Computed values

Calculations on HfGe2SiO8 [Pmmm] (+0.5% uniaxial strain along [001]) with LDA yield a conduction-band effective mass of 0.34 m0.